DFT results

With DFT (PBEsol), we obtain for BaPtBiO6 (barium platinum bismuth oxide) (No. 149) (ε_[11-20] = +0.5%, uniaxial) (remark: without LO-TO splitting) a maximum zone-center phonon frequency (no LO-TO splitting) of 629 cm^-1. Calculations on Al3P2As (Pmn21) with r2SCAN meta-GGA yield a density ρ of 2.830 g/cc, a mean NN distance of 2.384 Å, an a-axis length of 3.921 Å, a unit-cell edge length b of 11.77 Å, a unit-cell parameter c of 5.538 Å and a mean Al-site bond distance (CN = 4) of 2.401 Å.